Computed values

At the r²SCAN molecular dynamics level, the recoil ejection of F from the surface of TiN(100) with each replaced N exchanged for 3 F, 2.8 per nm², starting from the bare surface (outward normal impulse on the fluorine atom, bound to the surface via 4 titanium neighbors and recessed 2.13 Å from the highest atom, recoil energy 7.93 eV, one trajectory in a 0.71 nm² cell at 0 K) (remark: the fragment may still share charge with the slab where its flight was stopped) shows a magnetic moment within the F's atomic spheres (at 6.05 fs) of 0.00 μB, a magnetic moment within the F's atomic spheres (at 12.34 fs) of 0.00 μB, a magnetic moment within the F's atomic spheres (at 17.98 fs) of 0.00 μB, a magnetic moment within the F's atomic spheres (at 25.53 fs) of 0.00 μB, a magnetic moment within the F's atomic spheres (at 34.14 fs) of 0.00 μB and a magnetic moment within the F's atomic spheres (at 43.79 fs) of 0.00 μB. At the r²SCAN molecular dynamics level, the recoil ejection of F from the surface of hydroxylated α-cristobalite SiO2(101) (4.9 OH/nm², as single silanols) with 0.6 HF/nm² added (1.63 nm² slab at 0 K, F launched at 8.628 eV along the outward normal from 1.62 Å below the top atom, 1 bond to substrate Si, single run) shows a magnetic moment within the F's atomic spheres (at 63.34 fs) of 0.36 μB, a magnetic moment within the F's atomic spheres (at 76.84 fs) of 0.42 μB, a magnetic moment within the F's atomic spheres (at 91.84 fs) of 0.52 μB, a magnetic moment within the F's atomic spheres (at 106.84 fs) of 0.60 μB and a magnetic moment within the F's atomic spheres (at 123.34 fs) of 0.60 μB.